{"compound": "Cr5BSi3", "space_group": "P63/mcm, hexagonal", "system": "Cr-site Ti (TiCr) (8-fold site), 1-in-20 replacement", "method": "BEEF-vdW", "remark": "doubtful: it includes the strain energy of another functional's geometry", "substitution energy [eV]": -0.33}
{"compound": "cubic CaSiO3 perovskite", "space_group": "Pm-3m, cubic", "system": "Ca-site Ta (TaCa), 1-in-8 replacement", "method": "rVV10", "remark": "doubtful: it includes the strain energy of another functional's geometry", "substitution energy [eV]": 9.58}
{"compound": "InTi4C2P", "space_group": "P-6m2, hexagonal", "system": "Ti-site Mg (MgTi) (site 2 of 2), 1-in-16 replacement", "method": "r2SCAN+D3(BJ)-ATM", "substitution energy [eV]": 2.23}
{"compound": "CaIrFeGe2", "space_group": "I-4m2", "system": "Sc substituting for Ca, 1 in 5", "method": "DFT-r2SCAN", "substitution energy [eV]": 0.28}
{"compound": "MoZrCN", "space_group": "P3, trigonal", "system": "Zr-site Sn (SnZr) (3-fold site), 1-in-9 replacement", "method": "PET-OMat-S (machine-learned potential)", "substitution energy [eV]": 3.28}
{"compound": "Zr3ScO", "space_group": "R-3m, rhombohedral", "system": "Zr-site W (WZr), 1-in-21 replacement", "method": "DFT-HSE06", "remark": "doubtful: it includes the strain energy of another functional's geometry", "substitution energy [eV]": 2.19}
{"compound": "PdSrP", "space_group": "I41md, tetragonal", "system": "P-site O (OP), 1-in-10 replacement", "method": "DFT-PBEsol", "substitution energy [eV]": -0.09}
{"compound": "Ga12FeMn", "space_group": "Amm2, orthorhombic", "system": "Ga-site Si (SiGa) (next to 1 Fe and 10 Ga), 1-in-24 replacement", "method": "PET-MAD-S 1.6 (machine-learned potential)", "remark": "doubtful: the cells may differ in a second way, such as a distortion that only some of them made, so their differences needn't come from the stated change", "substitution energy [eV]": 0.53}
{"compound": "Nb8As3P5", "space_group": "Amm2", "system": "O substituting for P (site 4 of 4), 1 in 10", "method": "r2SCAN+D3(BJ)-ATM", "substitution energy [eV]": -0.22}
{"compound": "Sn3Pd12Mo", "space_group": "P4/mmm, tetragonal", "system": "Sn-site Pb (PbSn) (site 1 of 2), 1-in-6 replacement", "method": "DFT (LDA)", "remark": "doubtful: it includes the strain energy of another functional's geometry", "substitution energy [eV]": 1.02}
{"compound": "Ti5Zr3N8", "space_group": "F222, orthorhombic", "system": "N-site B (BN) (site 2 of 5), 1-in-16 replacement", "method": "DFT (LDA)", "remark": "doubtful: it includes the strain energy of another functional's geometry", "substitution energy [eV]": 3.32}
{"compound": "chalcopyrite SnCdP2", "space_group": "I-42d, tetragonal", "system": "Cd-site Bi (BiCd), 1-in-8 replacement", "method": "DFT-HSE06", "remark": "doubtful: it includes the strain energy of another functional's geometry", "substitution energy [eV]": 2.66}
{"compound": "Zn2Cd3MgO6", "space_group": "Pm, monoclinic", "system": "Zn-site Fe (FeZn) (site 1 of 2), 1-in-4 replacement", "method": "WC", "remark": "doubtful: it includes the strain energy of another functional's geometry", "substitution energy [eV]": 0.80}
{"compound": "SnGe9Si2", "space_group": "P-4m2", "system": "In substituting for Sn, 1 in 4", "method": "DFT-r2SCAN", "substitution energy [eV]": 0.08}
{"compound": "chalcopyrite GaAgSe2", "system": "Se-site Br (BrSe), 1-in-16 replacement", "method": "DFT-HSE06", "remark": "doubtful: it includes the strain energy of another functional's geometry", "substitution energy [eV]": 1.32}
{"compound": "LiLa2FeO6", "space_group": "R-3", "system": "S substituting for O, 1 in 24", "method": "DFT-HSE06", "remark": "not the ground state; doubtful: it includes the strain energy of another functional's geometry", "substitution energy [eV]": 3.59}
{"compound": "Bi2Al4O9", "space_group": "Pbam", "system": "H substituting for O (site 3 of 4), 1 in 18", "method": "DFT-PBEsol", "substitution energy [eV]": 5.56}
{"compound": "Zr2La2O7", "space_group": "Fd-3m, cubic", "system": "O-site C (CO) (next to 4 La), 1-in-28 replacement", "method": "MACE-MPA-0 (machine-learned potential)", "substitution energy [eV]": 8.90}
{"compound": "Ta4W3", "space_group": "R-3m", "system": "Sc substituting for Ta (next to 5 Ta and 3 W), 1 in 16", "method": "r2SCAN+SOC", "substitution energy [eV]": 1.01}
{"compound": "LiMn3S4F2", "space_group": "P-3m1", "system": "Sn substituting for Mn (next to 3 F and 3 S), 1 in 9", "method": "DFT (LDA)", "remark": "doubtful: it includes the strain energy of another functional's geometry", "substitution energy [eV]": 0.99}
{"compound": "CdCo3N", "space_group": "Pm-3m, cubic", "system": "N-site O (ON), 1-in-7 replacement", "method": "DFT-PBEsol", "substitution energy [eV]": -0.36}
{"compound": "Ni3La4Sb8", "space_group": "Fmm2, orthorhombic", "system": "Sb-site Cd (CdSb) (site 3 of 3), 1-in-16 replacement", "method": "DFT-r2SCAN", "substitution energy [eV]": 1.70}
{"compound": "Ni2Fe2Mn", "space_group": "R-3m, rhombohedral", "system": "Fe-site Cu (CuFe), 1-in-14 replacement", "method": "r2SCAN+rVV10", "remark": "doubtful: it includes the strain energy of another functional's geometry", "substitution energy [eV]": 0.03}
{"compound": "MgC2", "space_group": "P42/mnm", "system": "Se substituting for Mg, 1 in 16", "method": "DFT-r2SCAN", "substitution energy [eV]": 5.29}